Within DFT (PBEsol), the band of the Hf-O stretch of O bonded to Al and Hf (mixed with the Al-O stretch of O bonded to Al and Hf; one mode per cell) at the reacting site after the step Al-O-H* + HfCl4 → Al-O-HfCl3* + HCl (earlier: AlMe3 monomer binds at O-H and loses Me as CH4, then H2O replaces the grafted group's Me with OH, releasing CH4 (twice)) on low-cristobalite SiO₂(101) (single-silanol coverage: 4.9 nm⁻²) (1.6 nm² surface cell) (remark: not checked against measurements; the product may have lower forms; rough, from few k-points) is found to have an IR intensity per cell summed over both in-plane directions of 650 km/mol.